Simulation summary

We ran RPBE on r2SCAN+rVV10 geometries on Zr single atom on pristine 1H-phase MoS2 monolayer, free-standing (remark: not checked against measurements; a trap on the path costs more to leave) and found that its activation energy for penetration of the sheet from the site where it lands is 2.90 eV.

When a perovskite (CaTiO3)_8 cell with Mg occupying 1 and Ta occupying 2 of the Ti positions (lowest arrangement found, stress-free, space group P1, pseudocubic axes a ≤ b ≤ c) is calculated with GGA-PBEsol (remark: the same calculation in r2SCAN+rVV10 missed its lab check; the cell is polar, so this may be a frozen ferroelectric's response), the soft TO mode frequency for E ∥ a is 74 cm⁻¹, the b-axis soft-mode frequency is 74 cm⁻¹, the wavenumber of the soft transverse optical phonon polarised along c is 116 cm⁻¹, the proportion of the ionic dielectric response along a arising from the soft phonon is 0.22, the soft-mode share of the b-axis lattice permittivity is 0.38 and the proportion of the ionic dielectric response along c arising from the soft phonon is 0.12.

When the gas-phase ion-pair formation e⁻ + dmae → (CH3)2NCH2CHO⁺ + H⁻ + e⁻ (parent molecule: 2-dimethylaminoethoxyl radical) is calculated with CCSD(T)//ωB97X-D3(BJ) (remark: not checked against measurements), the thermochemical reaction threshold ΔE(0 K) is 7.92 eV.

We ran PBE0-D3(BJ) on gaseous AsH2(NMe2) and found that its molecular dipole moment is 0.80 D, its HOMO energy level is -6.51 eV, its theoretical E_gap (HOMO-LUMO) is 6.18 eV, its zero-point vibrational energy is 256.9 kJ mol⁻¹, its molar entropy under standard conditions of pressure, 298 K is 332 J/(mol K) and its harmonic vibrational frequency of the most intense IR band is 2066 cm⁻¹.

When Al(Me-amd)(CH3)2 adsorbed on Rh(111) (Me-amd: N,N'-dimethylacetamidinate) is calculated with detailed balance with unit sticking on r2SCAN+rVV10//rev-vdW-DF2 (remark: the same calculation in rev-vdW-DF2 missed its lab check on binding energies; some starts fell apart, so it may be short-lived; the slab's lower magnetic state isn't used), the log10 k_des (s⁻¹) at 200 °C is -10.1, the log10 k_des (s⁻¹) at 300 °C is -4.6 and the log10 k_des (s⁻¹) at 400 °C is -0.8.

We ran ωB97M-V//ωB97X-D3(BJ) on the reactant adduct of the vapor-phase abstraction step Al(CH3)2Cl + H → Al(CH3)2 + HCl (doublet) (remark: not checked against measurements) and found that its relative enthalpy at 298 K (vs. separated reactants) is -30.9 kJ mol⁻¹.

We ran DD-r2SCAN on interstitial Rh in diamond cubic Si in Fd-3m (in its lowest form at each charge) and found that its P_min (q = 0), lowest principal value of the elastic dipole tensor P_ij (P > 0 for expansion) is 0.3 eV, its median of the three elastic dipole tensor eigenvalues for the defect with charge 0 (positive when the crystal tends to expand) is 2.1 eV and its largest principal value of the elastic dipole tensor in charge state 0 (positive for lattice expansion) is 4.4 eV.

When a free pair of neutral calcium and cobalt atoms (lowest electronic state found, relative to the separate atoms) is calculated with scalar-relativistic r2SCAN (remark: not checked against measurements), the interaction energy at a separation of 0.2 Å is 10129.4 eV, the interaction energy at a separation of 0.25 Å is 6267.5 eV, the interaction energy at a separation of 0.3 Å is 4023.1 eV, the interaction energy at a separation of 0.35 Å is 2694.7 eV, the interaction energy at a separation of 0.4 Å is 1885.9 eV and the interaction energy at a separation of 0.45 Å is 1372.8 eV.

We ran optB88-vdW//rev-vdW-DF2 on CH3* on Al-terminated γ-TiAl(110) (1.37 nm² cell) (remark: not checked against measurements; the surface itself rearranges; at best metastable in rev-vdW-DF2; may be far too high, as forms that rebuild the surface were set aside) and found that its average adsorption energy per adsorbate at a coverage of 12.4 nm⁻² (negative if bound) is -1.70 eV.

We ran CCSD(T)//ωB97X-D3(BJ) on the gas-phase dissociative electron attachment e⁻ + Al(allyl)2 → Al(allyl) + allyl⁻ (remark: not checked against measurements) and found that its thermochemical reaction threshold ΔE(0 K) is 0.69 eV.

When Rh_W point defect in suspended monolayer 2H-WS2 is calculated with r2SCAN+rVV10 (remark: such values missed their lab check), the (2+/+) thermodynamic transition level above the valence band edge is -0.61 eV, the (2+/+) thermodynamic transition level below the conduction band edge is 2.58 eV, the ε(+2/+1) vs. vacuum is -6.56 eV, the (+/0) thermodynamic transition level above the valence band edge is 0.42 eV, the (+/0) thermodynamic transition level below the conduction band edge is 1.55 eV and the ε(+1/0) vs. vacuum is -5.53 eV.

When the gas-phase dissociative ionization e⁻ + GaOBr → GaBr⁺ + O + 2 e⁻ is calculated with ωB97M-V//ωB97X-D3(BJ) (remark: not checked against measurements), the thermochemical reaction threshold ΔE(0 K) is 12.54 eV.

When the gas-phase reaction SnH3Ph → SnH2 + C6H6 is calculated with ωB97M(2)//PBE0-D3(BJ) (remark: not checked against measurements), the single-step barrier height in enthalpy at 298 K is 220.2 kJ mol⁻¹.

We ran GGA-PBEsol on O at the symmetric [1-100] tilt grain boundary with (11-23) boundary plane in hcp Ru (one solute atom per 0.83 nm²) (remark: the same calculation in r2SCAN missed its lab check) and found that its solute trapping energy at the most stable trap site relative to an interstitial site in bulk Ru, negative if trapped is -1.86 eV.

When the breakup of a C6 chain into CCCC and C2 (all adsorbed) on the aluminum/nickel-terminated (110) face of NiAl (chain-C6: a chain of bare carbon atoms) is calculated with harmonic transition-state theory on optB88-vdW//rev-vdW-DF2 (remark: the same calculation in rev-vdW-DF2 missed its lab check on barriers), the log10 of the rate constant of the forward reaction in s⁻¹ at 200 °C is -0.6, the log10 of the rate constant of the forward reaction in s⁻¹ at 300 °C is 1.5, the log10 of the rate constant of the forward reaction in s⁻¹ at 400 °C is 3.0 and the log10(k_rev/s⁻¹) at 300 °C, per site at unit coverages is 3.5.

We ran r2SCAN with HSE06 band edges on interstitial Ni in ZrO2 in P42/nmc (with the pure elements as reservoirs) (remark: a lower state may be missing; not checked against measurements) and found that its formation energy for E_F in the middle of the band gap is 2.07 eV and its most stable charge state with the Fermi level at midgap is 2 e.

We ran r²SCAN on an O atom (bonded to 3 In; to 3 In and 1 Ga without the defect; 3.00 Å from the defect) at an O vacancy (charge +2; the missing O was bonded to 2 In and 1 Ga; nearest metals Ga at 2.5 Å, In at 2.5 Å, In at 2.6 Å, Ga at 2.7 Å and In at 3.4 Å) in amorphous In-Ga oxide (In:Ga = 1:1) (remark: not checked against measurements; a learned potential made the glass; without the cell's charged background, about 0.2 eV higher per unit of positive charge; with the core hole its sign may differ) and found that its O 1s BE shift (initial state only) vs. mean O BE of the defect-free film is -0.22 eV and its O 1s binding energy shift in the initial-state approximation, relative to the same atom without the defect is -0.27 eV.

We ran RPBE on orthorhombic titanium disilicide in Fddd, No. 70 (C54 structure, axes b < a < c, in tension along [110], other stresses relaxed) (remark: not checked against measurements) and found that its critical engineering strain ε_c at peak tensile stress is 15.8 %.

When N on Ge's site in zinc-blende GeSi in F-43m (ordered model, neutral, 1 unpaired electron, N relaxed off the site, 1e20 defects/cm³) is calculated with r2SCAN + T-matrix and Boltzmann transport (remark: this method missed its lab check; leaves out scattering by the defect's spin or reorientation; the real, disordered material conducts heat much less well), the reduction in lattice thermal conductivity at 300 K is 63 % and the defect contribution to the thermal resistivity at 300 K is 14 m K/kW.

We ran r²SCAN on an O atom (bonded to 2 Ga and 1 Zn at 1.80 to 2.06 Å) in non-crystalline InGaZnO4 formed by cooling at 270 kelvin per picosecond (defect-free, quenched sample 7) (remark: such values missed their lab check; a learned potential made the glass) and found that its ¹⁷O quadrupole coupling C_Q (eQV_zz/h) is 5.74 MHz and its η (EFG) is 0.48.

When 4H-SiC(0001), with one H on each top Si atom, after adsorbing 2.0 HF per nm² (0.98 nm² cell) is calculated with r2SCAN+rVV10 (remark: a rebuilt layer, which a real surface needn't reach; from a provisional projection; on the hexagonally stacked one of this polytype's two terraces), the mean ICOHP in the starting surface of the carbon–silicon back bonds that remain intact, surface C subsequently bonded to 1 added H is -7.08 eV and the bond-averaged ICOHP for intact back bonds from surface C with 1 added H to neighboring Si, after modification is -7.27 eV.

When the gas-phase reaction Al(N(CH3)2)3 → AlH(N(CH3)2)2 + CH3NCH2 is calculated with ωB97M-V//PBE0-D3(BJ) (remark: this method missed its lab check on main-group barriers), the activation enthalpy of an individual reaction step at 298 K is 181.4 kJ mol⁻¹.

We ran DD-r2SCAN on the point defect As_{O} in monoclinic gallium oxide (in its lowest form at each charge) (remark: not checked against measurements) and found that its relaxation volume in charge state -1 with the Fermi level at the valence band maximum is 18.2 Å³, its relaxation volume in charge state -1 with the Fermi level at the conduction band minimum is 11.1 Å³, its dΔE_f/dε for (001) in-plane biaxial strain (positive in tension), q = -1, ε_F = 0 at the VBM is -187 meV/% and its strain coefficient of the formation energy for uniaxial stress along [100], tension positive, charge state q = -1, E_F = VBM is -14 meV/%.

When a Hf atom (bonded to 4 Cl, and to 2 O of the surface) of intact adsorbed HfCl4 on hydroxylated monoclinic HfO2(-111) surface (2.3 terminal OH/nm², 2.3 bridging OH/nm²) (coverage 0.76 per nm²) is calculated with HSE06 ΔSCF on r2SCAN+rVV10 geometries (remark: its lab check passed, but had no case like this; partly dissociated, with a bond stretched by over 18%; at best metastable, as a reacted form is lower; a bond of the surface opens; less sure for a transition metal in a compound), the ΔBE(Hf 4f7/2) vs. the substrate peak is 0.72 eV.

We ran RPBE on r2SCAN+rVV10 geometries on one Ag atom on free-standing pristine monolayer 1T-ZrS2 (remark: the same calculation in r2SCAN+rVV10 missed its lab check) and found that its E_sheet + E_free atom − E_sheet+atom at the most stable site is 0.87 eV.

We ran r2SCAN+rVV10 on AlN (wurtzite), Mg content 12.5% and W content 4.17% of cation sites (stress-free, one quasi-random Al40Mg6W2N48 cell) (remark: this method missed its lab check) and found that its square of the thickness-mode electromechanical coupling factor k_t is 10.9 %.

We ran HSE on V_O in a-In2O3 (mean over sites, Fermi level at the conduction band minimum, against ½O2) (remark: a learned potential made the glass; not checked against measurements; some of its traps are shallow in r2SCAN, and may ionise in a larger cell) and found that its E_form, charge state 0 is 3.22 eV.

When Cu(C3H6NO2)(H2O)3⁺ (aq) (square pyramidal, doublet, ligand bound by 1 amine N and 1 carboxyl O; ligand, in any protonation state: L-alaninate) is calculated with B3LYP-D4/C-PCM with 12 explicit outer waters, the mean length of the Cu–O bonds to the ligand's carboxyl donors is 1.989 angstrom, the avg. d(Cu–N_amine) is 1.997 angstrom, the average Cu–O_w bond distance is 2.142 angstrom, the number of H-bonds donated to outer-shell waters is 7 and the number of HOH···solute hydrogen bonds from the outer waters is 2.

When the reaction AlH2(Cp)* → AlH(Cp)* + H* on Al/Ir-terminated IrAl(110) is calculated with optB88-vdW//rev-vdW-DF2 (remark: the same calculation in rev-vdW-DF2 missed its lab check; the saddle has no imaginary mode on a rigid slab), the apparent activation barrier, referenced to the gas-phase reactant is -3.43 eV.

When surface decomposition of SiH4* to SiH3* + H* on the Si termination of NbSi2(10-12) is calculated with rev-vdW-DF2 (remark: this method missed its lab check), the E_TS − E_IS, with the adsorbed reactant as initial state is 0.03 eV and the apparent activation barrier, referenced to the gas-phase reactant is -0.82 eV.

When the third transition state in the aqueous cleavage of the Si-As bond of SiH2(OH)-AsH2 (a cluster model of arsenic-doped silicon) by OH⁻ (3 further explicit waters, etchant at 1 mol/L, associative path; at this point: H transfer) is calculated with B3LYP-D4/C-PCM, the Si–As_LG distance (LG: leaving group) is 4.045 angstrom and the abs(ν_imag) is 1238 cm⁻¹.

We ran scalar-relativistic Hartree-Fock on a free pair of neutral silicon and platinum atoms (lowest electronic state found, spin-unrestricted) (remark: unlike r2SCAN's) and found that its net number of unpaired spins at a separation of 1.2 Å is 2.